DFT results

| Crystal | Space group | Theory | Bulk modulus B [GPa] |
|---|---|---|---|
| Mo3Ag | Immm | MACE-MPA-0 (machine-learned potential) | 181 |
| CsNaY2Se4 (cesium sodium yttrium selenide) | P-6m2 | PET-OMAD-S (machine-learned potential) | 38 |
| Ag2SiO3 (silver metasilicate) | P2_1/c | r2SCAN meta-GGA | 50 |
| La-Ni-Ag compound LaNi4Ag | F-43m | PET-OMat-S (machine-learned potential) | 120 |